Calculated properties

We ran DFT-r2SCAN on Ni4CaSi2 (I4/mcm, #140) and found that its lattice constant a is 7.218 Å, its lattice constant c is 7.166 Å, its density is 5.890 g/cm³, its mean distance to the nearest neighbour is 2.417 Å and its shortest distance between two atoms is 2.327 Å. When a sheet of La2GeI2 (P-3m1) (1 layer) is calculated with HISS, the electron affinity is 4.47 eV. We ran DFT-PBEsol on substitutional Si on the As site in Ga2In3P4As (I-4m2, #119) (substituted fraction x = 1/5) and found that its calculated widest gap near the Fermi level is 0.497 eV and its calculated gap between filled and empty levels is 0.000 eV. When CuAg8 (001) (P-1, #2) (slab thickness = 18.3 Å) is calculated with r²SCAN+D3(BJ)-ATM, the density of states within about 0.2 eV of the Fermi level is 0.269 states/eV per atom. We ran DFT (LDA) on AlGa4N2P3 (R3m, #160) and found that its density of states within about 0.2 eV of the Fermi level is 0.060 states/eV per atom. When Sn4AuCo2 (R-3m, #166) is calculated with PBEsol+DMFT, the calculated band gap is 0.00 eV. We ran r²SCAN+D3(BJ) on CuMgPI (Pmm2, #25) and found that its density of states within about 0.4 eV of the Fermi level is 0.459 states/eV per atom. When Pd3La3Cd2Li (Amm2, #38) is calculated with PET-OMAD-S (machine-learned potential), the transverse speed of sound in a polycrystal is 1.681 km/s and the elastic Debye temperature is 198.8 K. When Ga substituting for Ge (6-fold site) in CuMn2Ge2 (P2/c) (1 in 12) is calculated with DFT-r2SCAN (remark: doubtful), the substitution energy is -0.07 eV. We ran DFT-r2SCAN on CoLaBN (100) (P4/nmm, #129) (slab thickness = 5.5 Å) and found that its work function is 3.12 eV. We ran DFT-HSE06 on neutral Zr on the Hf site in Zr5HfN6 (P-6m2, #187) (48-atom supercell, elemental reference states) (remark: doubtful: it includes the strain energy of another functional's geometry) and found that its formation energy is -0.13 eV. We ran DFT-HSE06 on Mg2SiGeP2As2 (C2, #5) and found that its formation energy is -0.41 eV/atom.